First-principles data

CoNiSi2 in Pmc21 by PBE → cell parameter a 3.128 angstrom, cell parameter along the b axis 5.829 angstrom, length of lattice vector c 5.246 angstrom, density 6.035 g/cm³, mean distance to the closest neighbouring atom 2.279 angstrom, minimum interatomic distance 2.262 angstrom
monoclinic PtPdSe4 in No. 10, point defect P_Se (next to 1 Pd and 2 Pt), 1 of 16 replaced by PBE+D3(BJ) → cell parameter a 4.711 angstrom, cell parameter along the b axis 3.752 angstrom, length of lattice vector c 6.545 angstrom, average distance from the impurity site to the 3 nearest atoms 2.461 angstrom, per-atom volume change ΔV/V0 -1.456 %